Formula; System; Method; Remark; Result
polar o-phase (Pca21) HfO₂ (101) film with 8 layers of metal ions and vacuum on both sides; polar axis c, 1×2 cell, with 1 × (F⁻ added on the positive face and O replaced by F on the negative face) per 73 Å² cell; r²SCAN+rVV10; not checked against measurements; "out-of-plane distance between metal-ion layers 1 and 2, numbered from the positively poled face 1.516 Å; out-of-plane distance between metal-ion layers 2 and 3, numbered from the positively poled face 1.945 Å; out-of-plane distance between metal-ion layers 3 and 4, numbered from the positively poled face 1.810 Å; out-of-plane distance between metal-ion layers 4 and 5, numbered from the positively poled face 1.827 Å; out-of-plane distance between metal-ion layers 5 and 6, numbered from the positively poled face 1.802 Å; out-of-plane distance between metal-ion layers 6 and 7, numbered from the positively poled face 1.933 Å"
isolated slab with 5 metal-atom layers built from bulk P21/c ZrO₂ in the (111) orientation; with 1 × (3 O replaced by 2 N) on each face per 49 Å² cell; r²SCAN+rVV10; not checked against measurements; "interlayer spacing between cation layers 1 and 2 (numbered from the surface, averaged over both faces) 2.816 Å; interlayer spacing between cation layers 2 and 3 (numbered from the surface, averaged over both faces) 2.844 Å"